monoclinic C24H14O in P21 was studied in r²SCAN, where its band gap Eg neglecting spin-orbit coupling (r2SCAN) equals 2.11 eV.
Within r²SCAN, tetragonal K2SeCl2F4 in I4/mmm is found to have a band gap Eg neglecting spin-orbit coupling (r2SCAN) of 2.89 eV.
Within r²SCAN, AgGaGe2O6 in C2/c is found to have a band gap Eg neglecting spin-orbit coupling (r2SCAN) of 1.47 eV.
monoclinic C8H13NO3S in P21 was studied in r²SCAN, where its band gap Eg neglecting spin-orbit coupling (r2SCAN) equals 5.47 eV.